crystal & space group & functional & total magnetic moment per atom [μB/atom] & experimental value \\
\hline
Fe2Pt & C2/m, monoclinic & DFT (r2SCAN) & 2.05 & - \\
TbPtP & F-43m, cubic & LDA (VWN) & 2.00 & - \\
MnCu4Cd5 & P4/mmm, tetragonal & MS-PBEl & 0.40 & - \\
MnCoGe & P63/mmc, hexagonal & HISS & 1.50 & saturation moment per atom = 0.92 μB (Ni2In type) \\